Computed values

crystal & symmetry & case & method & calculated smallest direct gap [eV] \\
\hline
silver antimony diselenide (AgSbSe$_{2}$) & #156 & under an applied pressure of 2 GPa & hybrid DFT (HSE06) & 0.665 \\
moschelite (dimercury diiodide) & - & under an applied pressure of 2 GPa & r2SCAN+D3(BJ) & 1.990 \\